Computed values

formula	space group	system	lab value	theory	remark	result
AuGdBaSe₃	#63	neutral vacant gold site (VAu), 36-atom cell	-	hybrid DFT (HSE06)	-	net spin moment of the cell 41 μB; largest spin moment on one atom 6.863 μB
Cu8Sn	I4/mmm	(110) surface, 11.0 Å film	-	hybrid DFT (HSE06)	-	calculated band gap 0.00 eV
RuSn4	Ccce	-	-	MS0	doubtful	density of states within about 0.2 eV of the Fermi level 0.445 states/eV per atom
PdCoP	#129	(100) surface, 3.6 Å film	-	DFT (r2SCAN)	doubtful	density of states within about 0.2 eV of the Fermi level 0.664 states/eV per atom
Sc5CNCl7	P-1	far pair	-	TPSS	-	density of states within about 0.4 eV of the Fermi level 0.317 states/eV per atom
CoIr₂Ru₂	#160	(11-20) surface, 6.7 Å film	-	DFT (PBEsol)	-	density of states within about 0.2 eV of the Fermi level 1.356 states/eV per atom; spin polarisation near the Fermi level -5.48 %; largest spin moment on one atom 1.653 μB
Hf3TiC2N2	P4/mmm	neutral Ti-on-Hf antisite (next to 2 C and 4 N), 32-atom cell	-	DFT (r2SCAN)	-	mean outward shift of the defect site's first shell of neighbours -0.018 Å; largest shift of a host atom 0.044 Å
Al₃Ti₃Si₂C₄	#164	neutral aluminum-on-silicon antisite (AlSi), 48-atom cell	-	DFT (r2SCAN)	doubtful: the cells may differ in a second way, such as a distortion that only some of them made, so their differences needn't come from the stated change	largest shift of a host atom 0.195 Å
CoRuHfSc	#216	(110) surface, 4.4 Å film	-	HISS+SOC	-	work function 3.84 eV
2H-WSe₂	-	substitutional platinum on the tungsten site (PtW), 1 in 8	undoped WSe2 (P63/mmc): band gap = 1.2 eV (indirect)	hybrid DFT (HSE06)	-	calculated widest gap near the Fermi level 0.703 eV; calculated gap between filled and empty levels 0.703 eV
TiZrSe₃Te	#156	neutral vacant tellurium site (VTe), 54-atom cell	-	rVV10	-	density of states within about 0.4 eV of the Fermi level 0.433 states/eV per atom
TiZrHfS₆	#156	substitutional nitrogen on the sulfur site (NS) (site 1 of 6), 1 in 24	-	DD-r²SCANH	-	calculated gap between filled and empty levels 0.000 eV